Within PBEsol, a (0 1 0)-oriented monoclinic Cu₂HgSiS₃Se surface [Cm, monoclinic] (11.6 Å film) is found to have a conduction band minimum below the vacuum level of 4.72 eV.
a (1 1 0)-oriented tetragonal Ti₂Nb₂CN₃ surface [P4/mmm, tetragonal] (10.8 Å film) was studied in LDA, where its electronic density of states near the Fermi level (within about 0.2 eV) equals 0.414 states/eV per atom.
Cd at the Al position (CdAl) (site 4 of 5) in monoclinic GaAl₅P₃Sb₃ [Pm, monoclinic] (1 in 20) was studied in HSE06, where its computed largest E_g near the Fermi energy equals 0.926 eV and its computed ε(lowest unoccupied) − ε(highest occupied) equals 0.000 eV.
cubic Nb₄InTe₄Se₄ [F-43m, cubic] was studied in PET-MAD-S 1.6 (machine-learned potential), where its volume equals 27.2 Å³ per atom.